simple cubic Sn was studied in r²SCAN+rVV10, where its ρ equals 7.02 g/cc, its cohesive energy per atom equals 3.37 eV atom⁻¹ and its electronic DOS g(EF) equals 0.534 per eV per atom. As measured, Sn (I41/amd) has a cohesive energy of 303 kJ/mol (atomisation enthalpy). As measured, Sn (white (β), I41/amd) has a density of 7.28 g/cm³ (298 K).

Within r²SCAN+rVV10, 1T'-TaTe2 (C2/m) is found to have a compression modulus of 41 GPa.